crystal; space group; functional; remark; result
monoclinic Ca3Sr2BaSi2Cl4; C2; PBEsol; doubtful: it relaxed to a cell whose proportions differ from the given one's by over 8%; "Hill shear modulus 15.88 GPa; Young's modulus (Voigt–Reuss–Hill average) 39.58 GPa; highest zone-center phonon frequency of the computed cell 281.1 cm^-1; energy of mixing ΔE_mix (reference states: Ba2SrSiCl2 and SrCa2SiCl2, both in space group Immm) 9.035 meV atom⁻¹; ν (Hill average) 0.246; longitudinal wave speed c_L in a polycrystal 3.925 km/s"
CdZnSi2P4; I-4; PET-MAD-S 1.6+D3(BJ) (machine-learned potential); -; "Hill shear modulus 45.93 GPa; Young's modulus (Voigt–Reuss–Hill average) 116.4 GPa; elastic tensor component C11 126.8 GPa; elastic tensor component C12 60.76 GPa; elastic tensor component C13 64.05 GPa; elastic tensor component C33 118.0 GPa"
Li2NaInCl6; R3; PBEsol; -; "Hill shear modulus 11.96 GPa; Young's modulus (Voigt–Reuss–Hill average) 31.20 GPa; elastic tensor component C11 43.42 GPa; elastic tensor component C12 19.91 GPa; elastic tensor component C13 16.88 GPa"
orthorhombic Ru3VO8; Immm; PET-OMat-S (machine-learned potential); -; "Hill shear modulus 91.57 GPa; Young's modulus (Voigt–Reuss–Hill average) 242.8 GPa; ν (Hill average) 0.326; longitudinal wave speed c_L in a polycrystal 7.524 km/s; isotropic aggregate V_S 3.823 km/s; Debye temperature (elastic) 579.8 K"
tetragonal AlZnSm2; P4/mmm; PET-OMat-S (machine-learned potential); -; "Hill shear modulus 26.64 GPa; Young's modulus (Voigt–Reuss–Hill average) 68.75 GPa; elastic tensor component C11 72.30 GPa; elastic tensor component C12 42.31 GPa; elastic tensor component C13 48.58 GPa; elastic tensor component C33 69.11 GPa"
cubic RuTiK2O6; Fm-3m; SevenNet-0 (machine-learned potential); -; "Hill shear modulus 80.22 GPa; Young's modulus (Voigt–Reuss–Hill average) 207.8 GPa; elastic tensor component C11 275.2 GPa; elastic tensor component C12 116.1 GPa; elastic tensor component C44 80.67 GPa; ν (Hill average) 0.295"
tetragonal CuLaCa2Ba; P4/mmm; MACE-MPA-0 (machine-learned potential); -; "Hill shear modulus 10.85 GPa; Young's modulus (Voigt–Reuss–Hill average) 27.79 GPa; elastic tensor component C11 35.04 GPa; elastic tensor component C12 11.79 GPa; elastic tensor component C13 14.08 GPa; elastic tensor component C33 40.62 GPa"
tetragonal CuIr2; I4/mmm; PET-OMAD-S (machine-learned potential); -; "Hill shear modulus 147.4 GPa; Young's modulus (Voigt–Reuss–Hill average) 368.1 GPa; elastic tensor component C11 542.6 GPa; elastic tensor component C12 115.4 GPa; elastic tensor component C13 150.4 GPa; elastic tensor component C33 327.1 GPa"
rhombohedral Cr2Ti3Si2C7; R3m; SevenNet-l3i5 (machine-learned potential); -; "Hill shear modulus 38.41 GPa; Young's modulus (Voigt–Reuss–Hill average) 107.5 GPa; elastic tensor component C11 256.3 GPa; elastic tensor component C12 133.8 GPa; elastic tensor component C13 131.0 GPa; elastic tensor component C33 312.8 GPa"
monoclinic pentalithium aluminate (Li5AlO4); P2/m; SevenNet-l3i5 (machine-learned potential); -; "Hill shear modulus 66.58 GPa; Young's modulus (Voigt–Reuss–Hill average) 164.9 GPa; ν (Hill average) 0.238; longitudinal wave speed c_L in a polycrystal 8.675 km/s; isotropic aggregate V_S 5.086 km/s; Debye temperature (elastic) 835.6 K"
monoclinic Sc4S3O5; Cm; SevenNet-0 (machine-learned potential); -; "Hill shear modulus 25.96 GPa; Young's modulus (Voigt–Reuss–Hill average) 68.23 GPa; highest zone-center phonon frequency of the computed cell 664.8 cm^-1; ν (Hill average) 0.314; longitudinal wave speed c_L in a polycrystal 5.686 km/s; isotropic aggregate V_S 2.960 km/s"
rhombohedral Al2Ga2BAs5; R3m; GFN1-xTB (tight binding); -; "Hill shear modulus 30.51 GPa; Young's modulus (Voigt–Reuss–Hill average) 80.42 GPa; elastic tensor component C11 114.8 GPa; elastic tensor component C12 57.08 GPa; elastic tensor component C13 43.82 GPa; elastic tensor component C33 144.1 GPa"
tetragonal NbTiLa2Ge2; P-4m2; PET-OMat-S (machine-learned potential); -; "Hill shear modulus 25.68 GPa; Young's modulus (Voigt–Reuss–Hill average) 67.74 GPa; elastic tensor component C11 100.9 GPa; elastic tensor component C12 69.45 GPa; elastic tensor component C13 45.66 GPa; elastic tensor component C33 66.10 GPa"
tetragonal Sn2InAu; P4/mmm; PET-OMat-S (machine-learned potential); -; "Hill shear modulus 12.38 GPa; Young's modulus (Voigt–Reuss–Hill average) 34.48 GPa; elastic tensor component C11 65.75 GPa; elastic tensor component C12 46.64 GPa; elastic tensor component C13 47.22 GPa; elastic tensor component C33 71.57 GPa"
Al2AgCu5; P4/mmm; EAM (force field); -; "Hill shear modulus 27.45 GPa; Young's modulus (Voigt–Reuss–Hill average) 76.00 GPa; elastic tensor component C11 136.1 GPa; elastic tensor component C12 93.36 GPa; elastic tensor component C13 102.8 GPa; elastic tensor component C33 116.6 GPa"
monoclinic TiW2Ta; C2/m; EAM (force field); -; "Hill shear modulus 96.28 GPa; Young's modulus (Voigt–Reuss–Hill average) 250.7 GPa; ν (Hill average) 0.302; longitudinal wave speed c_L in a polycrystal 4.786 km/s; isotropic aggregate V_S 2.550 km/s; Debye temperature (elastic) 331.7 K"